First-principles data

1. polar o-phase (Pca21) ZrO2 (001) film with 6 layers of metal ions and vacuum on both sides, P ∥ c, 1×2 supercell of area 53 Å², 2 OH⁻/H⁺ adsorbate pairs on the +/− polar faces, 1 Zn on Zr sites plus 1 V_O, dopants in the first cation layer at the + face: r²SCAN on r²SCAN+rVV10 geometries (remark: the same calculation in r2SCAN+rVV10 missed its lab check; the doped film is only metastable; the doped film is only metastable with the dopants in the middle; includes a rearrangement of a face with the dopants in the middle) E_seg relative to the middle of the film (negative means favorable) -0.302 eV per Zn